Hf20CsHTe8 [Pm, No. 6] by r2SCAN+rVV10 → ΔH_f -0.50 eV/atom
barium hexatitanate (BaTi6O13) [P-1, No. 2] by HSE → theoretical bandgap 4.31 eV
Fe4Ge2B [I4/mcm, No. 140] by r²SCAN → ΔH_f -0.06 eV/atom
ZnInGeAs3 [Cm] by r2SCAN+rVV10 → crystallographic density D_x 5.47 g/cm^3, decomposition energy ΔE_d (compound minus competing phases) 26 meV/atom, cohesive energy 3.17 eV/atom, DOS at the Fermi level 0.00 per eV per atom
Y23Ir20 intermetallic [P-3m1, No. 164] by LDA → ΔH_f -0.77 eV/atom
rubidium niobium selenide (RbNbSe2) [P63/mmc, No. 194] by HSE → theoretical smallest direct band-gap energy E_g,dir 1.37 eV, theoretical band gap with SOC 1.18 eV
copper tantalum telluride (Cu3TaTe4) [P-43m, No. 215] by r²SCAN → crystallographic density D_x 6.92 g/cm^3, decomposition energy ΔE_d (compound minus competing phases) -92 meV/atom, cohesive energy 3.91 eV/atom
YZnAsS [P3m1] by HSE → ΔH_f -1.37 eV/atom
lithium hafnium nitride (LiHf2N3) [Immm, No. 71] by r²SCAN → bulk modulus B_0 200 GPa
pentaniobium trisilicide (Nb5Si3) [P63/mcm, No. 193] by r²SCAN → total magnetic moment per atom 0.00 μB per atom
In4As3Se [I-42m, No. 121] by r2SCAN+rVV10 → total magnetic moment per atom 0.00 μB per atom
barium calcium tin oxide (Ba2Ca2Sn3O10) [Cmce, No. 64] by r2SCAN+rVV10 → cell volume per atom 13.8 A^3/atom
BeCN2 [Cmc21, No. 36] by HSE → theoretical bandgap 1.98 eV
BaPtIn2 intermetallic [Cmcm, No. 63] by r²SCAN → ΔH_f -0.78 eV/atom
ZrGa3 intermetallic [Pm-3m, No. 221], (111) facet by r²SCAN → specific surface energy 0.65 J/m^2
K12SiTe3F10 [Im-3m, No. 229] by HSE → total magnetic moment per atom 0.00 μB per atom
1T-titanium(IV) selenide(0001) surface [P-3m1, No. 164] by r2SCAN+rVV10 → specific surface energy 0.19 J/m^2
TiSi2O6 [P6/mcc, No. 192] by HSE → total magnetic moment per atom 0.00 μB per atom
yttrium gold telluride (YAuTe2) [Cm, No. 8], interstitial H atom (H_i) by the study of a defect (r2SCAN+rVV10, against HSE06's band edges) → formation energy of the defect with the Fermi level at mid-gap, under growth conditions that favour it 1.24 eV
Zn2Ir4CoSiB2 [P4/mbm, No. 127] by r²SCAN → bulk modulus B_0 269 GPa
YSiTe3 [P-1, No. 2] by r²SCAN → ΔH_f -0.93 eV/atom
Sc3Zr4Pd4 intermetallic [I4/mmm, No. 139] by r²SCAN (remark: the magnetic order is undecided) → maximum on-site magnetic moment 0.39 μB, magnetization 0.09 T, abs(P(E_F)) 17 %, energy change from FM to the most stable non-FM ordering 0.0 meV per magnetic atom
CsRbSc2O4 [P4/nmm] by r2SCAN+rVV10 → total magnetic moment per atom 0.00 μB per atom
tantalum sulfide (Ta9S2) [I4/mmm, No. 139] by r2SCAN+rVV10 → total magnetic moment per atom 0.00 μB per atom